{"formula": "gas-phase reaction Al(NMe2)2(OH) → Al(NMe2)(OH) + NMe2", "xc": "a collision-limit estimate on PBE0-D3(BJ)", "remark": "not checked against measurements", "log10(k∞,max/s⁻¹) at 200 °C": -19.6, "log10(k∞,max/s⁻¹) at 300 °C": -12.7, "log10(k∞,max/s⁻¹) at 400 °C": -8.0}
{"formula": "gas-phase reaction WCl → W + Cl", "xc": "a collision-limit estimate on ωB97M-V//PBE0-D3(BJ)", "remark": "not checked against measurements; a ground state's spin is unsure", "log10(k∞,max/s⁻¹) at 200 °C": -31.1, "log10(k∞,max/s⁻¹) at 300 °C": -23.1, "log10(k∞,max/s⁻¹) at 400 °C": -17.5}
{"formula": "the gas-phase reaction ScCl2Br → ScCl2 + Br", "xc": "a collision-limit estimate on ωB97M(2)//PBE0-D3(BJ)", "remark": "not checked against measurements", "log10(k∞,max/s⁻¹) at 200 °C": -31.1, "log10(k∞,max/s⁻¹) at 300 °C": -22.8, "log10(k∞,max/s⁻¹) at 400 °C": -17.0}
{"formula": "gas-phase reaction GaMeF2 → GaMeF + F", "xc": "a collision-limit estimate on PBE0-D3(BJ)", "remark": "not checked against measurements", "log10(k∞,max/s⁻¹) at 200 °C": -40.0, "log10(k∞,max/s⁻¹) at 300 °C": -30.0, "log10(k∞,max/s⁻¹) at 400 °C": -23.0}
{"formula": "gas-phase reaction SiF3(acac) → SiF2(acac) + F", "case": "acac: acetylacetonato", "xc": "a collision-limit estimate on CCSD(T)//PBE0-D3(BJ)", "remark": "not checked against measurements", "log10(k∞,max/s⁻¹) at 200 °C": -36.4, "log10(k∞,max/s⁻¹) at 300 °C": -27.1, "log10(k∞,max/s⁻¹) at 400 °C": -20.5}
{"formula": "gas-phase reaction Ti(NMe2)(OH)3 → Ti(NMe2)(OH)2 + OH", "xc": "a collision-limit estimate on ωB97M-V//PBE0-D3(BJ)", "remark": "not checked against measurements", "log10(k∞,max/s⁻¹) at 200 °C": -30.0, "log10(k∞,max/s⁻¹) at 300 °C": -21.7, "log10(k∞,max/s⁻¹) at 400 °C": -15.9}
{"formula": "gas-phase reaction [InEtCl2]2 → 2 InEtCl2", "xc": "a collision-limit estimate on r²SCAN-D4//PBE0-D3(BJ)", "remark": "not checked against measurements", "log10(k∞,max/s⁻¹) at 200 °C": 4.6, "log10(k∞,max/s⁻¹) at 300 °C": 7.3, "log10(k∞,max/s⁻¹) at 400 °C": 9.2}
{"formula": "gas-phase reaction HfMe3 → HfMe2 + Me", "xc": "a collision-limit estimate on ωB97M-V//PBE0-D3(BJ)", "remark": "not checked against measurements", "log10(k∞,max/s⁻¹) at 200 °C": -15.9, "log10(k∞,max/s⁻¹) at 300 °C": -10.2, "log10(k∞,max/s⁻¹) at 400 °C": -6.1}
{"formula": "gas-phase reaction Pd(MeCp)(allyl) → Pd(allyl) + MeCp", "xc": "a collision-limit estimate on ωB97M(2)//PBE0-D3(BJ)", "remark": "not checked against measurements", "log10(k∞,max/s⁻¹) at 200 °C": -16.9, "log10(k∞,max/s⁻¹) at 300 °C": -10.4, "log10(k∞,max/s⁻¹) at 400 °C": -5.8}
{"formula": "gas-phase reaction LaI3 → LaI2 + I", "xc": "a collision-limit estimate on ωB97M-V//PBE0-D3(BJ)", "remark": "not checked against measurements", "log10(k∞,max/s⁻¹) at 200 °C": -24.6, "log10(k∞,max/s⁻¹) at 300 °C": -17.3, "log10(k∞,max/s⁻¹) at 400 °C": -12.3}
{"formula": "gas-phase reaction ZrCl3(OtBu) → ZrCl2(OtBu) + Cl", "xc": "a collision-limit estimate on r²SCAN-D4//PBE0-D3(BJ)", "remark": "not checked against measurements", "log10(k∞,max/s⁻¹) at 200 °C": -36.8, "log10(k∞,max/s⁻¹) at 300 °C": -27.4, "log10(k∞,max/s⁻¹) at 400 °C": -20.8}
{"formula": "gas-phase reaction Ga(NMe2)3 → Ga(NMe2)2 + NMe2", "xc": "a collision-limit estimate on ωB97M-V//PBE0-D3(BJ)", "remark": "not checked against measurements", "log10(k∞,max/s⁻¹) at 200 °C": -13.7, "log10(k∞,max/s⁻¹) at 300 °C": -7.7, "log10(k∞,max/s⁻¹) at 400 °C": -3.5}
{"formula": "gas-phase reaction ZrCl(NMe2)3 → Zr(NMe2)3 + Cl", "xc": "a collision-limit estimate on PBE0-D3(BJ)", "remark": "not checked against measurements", "log10(k∞,max/s⁻¹) at 200 °C": -40.4, "log10(k∞,max/s⁻¹) at 300 °C": -30.4, "log10(k∞,max/s⁻¹) at 400 °C": -23.3}
{"formula": "gas-phase reaction RuCp(SiH3)(CO)2 → RuCp(SiH3)(CO) + CO", "xc": "a collision-limit estimate on CCSD(T)//PBE0-D3(BJ)", "remark": "not checked against measurements", "log10(k∞,max/s⁻¹) at 200 °C": -1.5, "log10(k∞,max/s⁻¹) at 300 °C": 2.0, "log10(k∞,max/s⁻¹) at 400 °C": 4.4}
{"formula": "gas-phase reaction ZnEt → Zn + Et", "xc": "a collision-limit estimate on CCSD(T)//PBE0-D3(BJ)", "remark": "not checked against measurements", "log10(k∞,max/s⁻¹) at 200 °C": 10.4, "log10(k∞,max/s⁻¹) at 300 °C": 11.4, "log10(k∞,max/s⁻¹) at 400 °C": 12.0}
{"formula": "gas-phase reaction GeMe(NMe2)3 → GeMe(NMe2)2 + NMe2", "xc": "a collision-limit estimate on PBE0-D3(BJ)", "remark": "not checked against measurements", "log10(k∞,max/s⁻¹) at 200 °C": -11.5, "log10(k∞,max/s⁻¹) at 300 °C": -5.9, "log10(k∞,max/s⁻¹) at 400 °C": -2.0}
{"formula": "gas-phase reaction Pb(OH)3 → Pb(OH)2 + OH", "xc": "a collision-limit estimate on r²SCAN-D4//PBE0-D3(BJ)", "remark": "not checked against measurements", "log10(k∞,max/s⁻¹) at 200 °C": 4.7, "log10(k∞,max/s⁻¹) at 300 °C": 6.7, "log10(k∞,max/s⁻¹) at 400 °C": 8.2}
{"formula": "the gas-phase reaction Ni(iPr-fmd)2 → Ni(iPr-fmd) + iPr-fmd", "case": "iPr-fmd: N,N'-diisopropylformamidinato", "xc": "a collision-limit estimate on ωB97M-V//PBE0-D3(BJ)", "remark": "not checked against measurements; a ground state's spin is unsure", "log10(k∞,max/s⁻¹) at 200 °C": -15.0, "log10(k∞,max/s⁻¹) at 300 °C": -8.6, "log10(k∞,max/s⁻¹) at 400 °C": -4.1}
{"formula": "gas-phase reaction Ir(allyl)(C2H4)2 → Ir(C2H4)2 + allyl", "xc": "a collision-limit estimate on ωB97M(2)//PBE0-D3(BJ)", "remark": "not checked against measurements; far from the other functionals", "log10(k∞,max/s⁻¹) at 200 °C": -13.2, "log10(k∞,max/s⁻¹) at 300 °C": -7.5, "log10(k∞,max/s⁻¹) at 400 °C": -3.5}
{"formula": "gas-phase reaction AlH2Cl → AlH2 + Cl", "xc": "a collision-limit estimate on PBE0-D3(BJ)", "remark": "not checked against measurements", "log10(k∞,max/s⁻¹) at 200 °C": -37.5, "log10(k∞,max/s⁻¹) at 300 °C": -28.1, "log10(k∞,max/s⁻¹) at 400 °C": -21.5}
{"formula": "gas-phase reaction AlH2 → AlH + H", "xc": "a collision-limit estimate on r²SCAN-D4//PBE0-D3(BJ)", "remark": "not checked against measurements", "log10(k∞,max/s⁻¹) at 200 °C": -10.2, "log10(k∞,max/s⁻¹) at 300 °C": -5.7, "log10(k∞,max/s⁻¹) at 400 °C": -2.6}
{"formula": "gas-phase reaction ReCp(CO)2(PH3) → ReCp(CO)2 + PH3", "xc": "a collision-limit estimate on CCSD(T)//PBE0-D3(BJ)", "remark": "not checked against measurements", "log10(k∞,max/s⁻¹) at 200 °C": -7.7, "log10(k∞,max/s⁻¹) at 300 °C": -3.2, "log10(k∞,max/s⁻¹) at 400 °C": -0.1}
{"formula": "gas-phase reaction AsH2(CF3) → AsH2 + CF3", "xc": "a collision-limit estimate on ωB97M-V//PBE0-D3(BJ)", "remark": "not checked against measurements", "log10(k∞,max/s⁻¹) at 200 °C": -11.3, "log10(k∞,max/s⁻¹) at 300 °C": -6.2, "log10(k∞,max/s⁻¹) at 400 °C": -2.6}
{"formula": "the gas-phase reaction ZrBr(NMe2)3 → ZrBr(NMe2)2 + NMe2", "xc": "a collision-limit estimate on PBE0-D3(BJ)", "remark": "not checked against measurements", "log10(k∞,max/s⁻¹) at 200 °C": -19.9, "log10(k∞,max/s⁻¹) at 300 °C": -12.9, "log10(k∞,max/s⁻¹) at 400 °C": -8.0}